| formula | space group | functional | highest zone-centre vibration of the computed cell [cm⁻¹] | energy of mixing from Ga2S3 and Ga2Se3 in the Cm structure [meV/atom] |
|---|---|---|---|---|
| Ga₂SSe₂ | Cm, #8 | r2SCAN | 373.1 | 6.686 |